Computed values

At the CCSD(T)//ωB97X-D3(BJ) level, the gas-phase dissociative electron attachment e⁻ + ZnCl(OMe) → Zn(OMe) + Cl⁻ (remark: not checked against measurements) shows a reaction threshold energy from thermochemistry at 0 K of 1.01 eV.